1. CuPd2V, (110)-oriented film, ~8 Å thick, outermost Cu replaced by Li: r²SCAN work function 3.92 eV
2. tetragonal Al3Ni2Pt in P4/mmm, lead atom occupying an aluminum lattice site (14-fold site), 1 out of 12: LDA (VWN) density of states within about 0.4 eV of the Fermi level 0.393 states/eV per atom